## monoclinic MgBeZn2Te4 (Pm, #6)
PBEsol results
mean distance from Be to its 4 nearest neighbours: 2.475 Å
mean distance from Mg to its 4 nearest neighbours: 2.753 Å